Simulation summary

When C_{N} in disilicon dinitride oxide [Cmc2_1, No. 36] (charge 0, spin 1/2, about C1 symmetry, nucleus: Si with 1 O at 1.63 Å, 2 N at 1.72 to 1.73 Å and 1 C at 1.80 Å, 1.8 Å from the atom with the most spin, mean of 2 alike) is calculated with DD-PBE0 on HSE06 geometries (remark: the isotropic part lacks core polarization), the isotropic ²⁹Si hyperfine coupling a is 38.3 MHz and the axial ²⁹Si hyperfine coupling b (A∥ = a + 2b) is -1.16 MHz.
When Ni_{Si} in 4H-silicon carbide [P6_3mc, No. 186] (4H polytype, charge +1, spin 1/2, on the hexagonal site of Si, about Cs symmetry, nucleus: Si with 4 C at 1.87 to 1.90 Å, 3.13 Å from the atom with the most spin) is calculated with DD-PBE0 on HSE06 geometries (remark: the isotropic part lacks core polarization), the isotropic ²⁹Si hyperfine coupling a is -14.0 MHz and the axial ²⁹Si hyperfine coupling b (A∥ = a + 2b) is -1.96 MHz.